zinc blende vanadium nitride (F-43m) | DFT (r2SCAN) (remark: not the ground state; doubtful: it includes the strain energy of another functional's geometry) | total energy with respect to the WC structure type 299.5 meV per atom